{"formula": "Mg2O6TaV", "sg": "No. 146", "xc": "PBE", "density [g/cm³]": 5.74, "energy above competing phases [meV/atom]": 45, "cohesive energy [eV/atom]": 6.16}
{"formula": "F6HfMg", "sg": "No. 225", "xc": "HSE06", "calculated least direct gap [eV]": 9.76}